DFT results

| Formula | Symmetry | Case | Functional | Result |
|---|---|---|---|---|
| monoclinic ordered Ge0.2Si0.8 | Cm, #8 | - | DFT (r2SCAN) | lattice parameter a 12.85 Å; cell parameter along the b axis 3.876 Å; lattice parameter c 9.491 Å |
| Al2CS | R3m | As substituting for S, 14.3% As | DFT (PBEsol) | lattice parameter a 3.447 Å; lattice parameter c 18.16 Å; average distance from the dopant site to its 4 nearest neighbors 2.390 Å; relative change in mean atomic volume 1.268 % |